- monoclinic MgSbTe (Pm, no. 6): r²SCAN+rVV10 density 4.67 g/cm³, energy above competing phases 22 meV/atom, cohesive energy 3.04 eV/atom, states at Fermi level 0.03 per eV per atom
- orthorhombic LiAgF4 (Pbcm, no. 57): DFT-r2SCAN density 4.45 g/cm³, energy above competing phases 7 meV/atom, cohesive energy 3.19 eV/atom
- tetragonal TaMn4Al4Si6 (I4/mmm, no. 139): DFT-r2SCAN density 6.01 g/cm³, energy above competing phases 65 meV/atom, cohesive energy 4.50 eV/atom, states at Fermi level 0.08 per eV per atom
- monoclinic VAu2N (C2/m, no. 12): DFT-r2SCAN density 14.11 g/cm³, energy above competing phases 81 meV/atom, cohesive energy 4.67 eV/atom, states at Fermi level 0.27 per eV per atom
- ZrWSe4 (P63/mmc): r²SCAN+rVV10 density 6.58 g/cm³, energy above competing phases 155 meV/atom, cohesive energy 5.13 eV/atom, states at Fermi level 0.14 per eV per atom
- Ag6Sn (Cmmm), no spin: DFT-r2SCAN density 10.01 g/cm³, cohesive energy 2.90 eV/atom, states at Fermi level 0.288 per eV per atom
- tetragonal Fe2Ti4N3 (P4/mmm, no. 123): DFT-PBEsol density 6.27 g/cm³, energy above competing phases 19 meV/atom, states at Fermi level 0.24 per eV per atom
- triclinic Cu3Si4O10(OH)2 (P-1, no. 2): r²SCAN+U+rVV10 density 3.69 g/cm³, energy above competing phases 16 meV/atom
- Co7Pt (Fm-3m): DFT-r2SCAN density 10.90 g/cm³, energy above competing phases 49 meV/atom, cohesive energy 4.85 eV/atom, states at Fermi level 0.81 per eV per atom
- Au2InSn2Si3 (P63/mmc): DFT-r2SCAN density 8.28 g/cm³, energy above competing phases 290 meV/atom, cohesive energy 3.54 eV/atom, states at Fermi level 0.39 per eV per atom
- triclinic SrCuC (P-1, no. 2): DFT-r2SCAN density 4.86 g/cm³, energy above competing phases 44 meV/atom, cohesive energy 4.51 eV/atom, states at Fermi level 0.22 per eV per atom
- In2Te3 (R3m), no spin: r²SCAN+rVV10 density 5.90 g/cm³, cohesive energy 2.95 eV/atom; vs experiment: In2Te3 (F-43m): density = 5.8 g/cm³, cohesive energy = 2.72 eV per atom (heats of formation)
- trigonal V2Cr3Si (P-3m1, no. 164): DFT-r2SCAN density 6.27 g/cm³, energy above competing phases 117 meV/atom, cohesive energy 4.25 eV/atom, states at Fermi level 0.61 per eV per atom
- Zr2TiO6 (P21/c): DFT-r2SCAN density 5.39 g/cm³, energy above competing phases 36 meV/atom, cohesive energy 7.25 eV/atom
- cubic Ca6ZrSi4 (P-43m, no. 215): DFT-r2SCAN density 2.09 g/cm³, energy above competing phases 252 meV/atom, cohesive energy 3.72 eV/atom
- Y3ScP4 (R-3m): r²SCANh density 4.14 g/cm³
- orthorhombic HfMnP (Pnma, no. 62): DFT-r2SCAN density 10.23 g/cm³, energy above competing phases -86 meV/atom, cohesive energy 5.37 eV/atom, states at Fermi level 0.21 per eV per atom
- trigonal Cu2GaGe (P-3m1, no. 164): DFT-r2SCAN density 7.23 g/cm³, energy above competing phases 49 meV/atom, cohesive energy 3.67 eV/atom, states at Fermi level 0.19 per eV per atom
- ClF5 (Pnma): DFT-r2SCAN density 2.34 g/cm³, energy above competing phases 7 meV/atom, cohesive energy 1.61 eV/atom
- Ti3Ag2Ge3 (C2/m), no spin: DFT-r2SCAN density 7.28 g/cm³, cohesive energy 4.34 eV/atom, states at Fermi level 0.465 per eV per atom
- Cr2VO5 (P-1): r²SCAN+U density 4.87 g/cm³, energy above competing phases 12 meV/atom
- monoclinic PdRuMoO6 (C2/c, no. 15): DFT-r2SCAN density 5.67 g/cm³, energy above competing phases 121 meV/atom, cohesive energy 5.00 eV/atom
- cubic ScPd2Ga (Fm-3m, no. 225): DFT-r2SCAN density 8.55 g/cm³, energy above competing phases -12 meV/atom, cohesive energy 4.65 eV/atom, states at Fermi level 0.47 per eV per atom
- trigonal AlWO5 (P-3, no. 147): r²SCAN+rVV10 density 6.39 g/cm³, energy above competing phases 70 meV/atom, cohesive energy 6.24 eV/atom